{"compound": "Mn3N", "space_group": "P6_322", "method": "PBEsol+SOC", "theoretical band gap [eV]": 0.00}
{"compound": "Y2MgSiSe6", "space_group": "R-3", "method": "HSE", "theoretical band gap [eV]": 1.35}